InGaZnO$_{4}$ (space group P2/m), Ga monovacancy neighboring an O monovacancy ($\mathrm{V_{Ga}}$–$\mathrm{V_{O}}$), ordered cations, at the O site with nearest neighbours 2 Ga + 2 Zn (d$_{avg}$ = 1.99 Å), spin moment 2 μB in the +1 charge state and 1 μB in the 0 charge state / HSE06 + one-dimensional multiphonon theory (remark: one charge is never the lowest (negative U); the carrier changes its orbital on the way; near or past the s-wave limit, so it only shows fast capture; such values missed their lab check badly, and real capture can be far faster) / direct multiphonon hole capture cross-section at 300 K, charge state 0 2.5e-14 cm² / direct multiphonon hole capture cross-section at 150 K, charge state 0 3.9e-14 cm² / direct multiphonon hole capture cross-section at 450 K, charge state 0 1.8e-14 cm² / nonradiative hole capture coefficient at 300 K, direct multiphonon emission, for a centre initially in charge state 0 2e-07 cm³/s / E$_{a}$ of the hole-capture cross-section σ$_{p}$(T) around 300 K (initial charge state q = 0) -0.02 eV
monoclinic HfO2 (space group P21/c), interstitial C, net spin 1 μB at charge +3 and 0 μB at charge +2, in a metastable form at charge +2 / DD-r2SCAN + one-dimensional multiphonon theory with HSE06 coupling (remark: one charge is never the lowest (negative U); the host also self-traps holes; the repulsion is overstated; depends on where the coupling is taken; such values missed their lab check badly, and real capture can be far faster) / direct multiphonon hole capture cross-section at 300 K, charge state +2 3.7e-21 cm²
diamond cubic Si (space group Fd-3m), Al on Si's site next to Au on Si's site, net spin 1 μB at charge -1 and 0 μB at charge -2 / DD-r2SCAN + one-dimensional multiphonon theory with HSE06 coupling (remark: such values missed their lab check badly, and real capture can be far faster) / electron capture cross-section σ$_{n}$ at 300 K via direct multiphonon emission, defect charge q = -1 before capture 3.9e-17 cm²
4H-SiC, Re atom occupying a Si lattice site ($\mathrm{Re_{Si}}$), k configuration on the Si sublattice, M(q = +2) = 1 μ_B, M(q = +1) = 2 μ_B / HSE06 + one-dimensional multiphonon theory (remark: such values missed their lab check badly, and real capture can be far faster) / direct multiphonon hole capture cross-section at 300 K, charge state +1 6.4e-19 cm² / direct multiphonon hole capture cross-section at 150 K, charge state +1 1.2e-19 cm² / direct multiphonon hole capture cross-section at 450 K, charge state +1 1.3e-18 cm² / nonradiative hole capture coefficient at 300 K, direct multiphonon emission, for a centre initially in charge state +1 5.9e-12 cm³/s / E$_{a}$ of the hole-capture cross-section σ$_{p}$(T) around 300 K (initial charge state q = +1) 0.05 eV
wurtzite GaN (space group P63mc), Cu on Ga's site, net spin 3 μB at charge +1 and 2 μB at charge 0 / r2SCAN + one-dimensional multiphonon theory with HSE06 coupling (remark: near or past the s-wave limit, so it only shows fast capture; such values missed their lab check badly, and real capture can be far faster) / direct multiphonon hole capture cross-section at 300 K, charge state 0 4.8e-15 cm²
diamond-cubic Ge (space group Fd-3m), Ir on Ge's site, net spin 1 μB at charge 0 and 0 μB at charge -1 / DD-r2SCAN + one-dimensional multiphonon theory with HSE06 coupling (remark: the spin is unsure; the carrier changes its orbital on the way; from an extrapolated curve; such values missed their lab check badly, and real capture can be far faster) / electron capture cross-section σ$_{n}$ at 300 K via direct multiphonon emission, defect charge q = 0 before capture 4.7e-15 cm²
β-Ga2O3 (space group C2/m), Li on Ga's site, on the Ga site with 4 O neighbours at a mean 1.84 Å, net spin 3 μB at charge +1 and 2 μB at charge 0, in a metastable form at charge 0 / HISS + one-dimensional multiphonon theory with HSE06 coupling (remark: the spin is unsure; the host also self-traps holes; from an extrapolated curve; such values missed their lab check badly, and real capture can be far faster) / direct multiphonon hole capture cross-section at 300 K, charge state 0 4.4e-16 cm²
low quartz (SiO$_{2}$), Nb atom occupying a Si lattice site ($\mathrm{Nb_{Si}}$), spin-polarized, total moment 1 μB at charge state 0 and 2 μB at charge state -1 / DD-r2SCAN + one-dimensional multiphonon theory with HSE06 coupling (remark: other routes probably dominate; such values missed their lab check badly, and real capture can be far faster) / electron capture cross-section σ$_{n}$ at 300 K via direct multiphonon emission, defect charge q = 0 before capture 1.2e-20 cm²
monoclinic ZrO$_{2}$, F interstitial defect ($\mathrm{F_{i}}$), total magnetization (μB): 2 for q = +1, 1 for q = 0, metastable minimum for q = 0 / r2SCAN + one-dimensional multiphonon theory with HSE06 coupling (remark: the same atoms are lower as another defect; the host also self-traps holes; from an extrapolated curve; near or past the s-wave limit, so it only shows fast capture; such values missed their lab check badly, and real capture can be far faster) / direct multiphonon hole capture cross-section at 300 K, charge state 0 3e-18 cm²
β-Si3N4 (space group P63/m), Se on N's site, on the N site with 3 Si neighbours at a mean 1.74 Å, net spin 0 μB at charge +1 and 1 μB at charge 0, in a metastable form at charge 0 / HISS + one-dimensional multiphonon theory with HSE06 coupling (remark: one charge is never the lowest (negative U); from an extrapolated curve; near or past the s-wave limit, so it only shows fast capture; such values missed their lab check badly, and real capture can be far faster) / electron capture cross-section σ$_{n}$ at 300 K via direct multiphonon emission, defect charge q = +1 before capture 1.6e-12 cm²